Computed values

the gas-phase dissociative electron attachment e⁻ + MnCl(CO) → MnCl⁻ + CO / ωB97M-V//ωB97X-D3(BJ) (remark: not checked against measurements) / thermochemical threshold energy at 0 K: -0.95 eV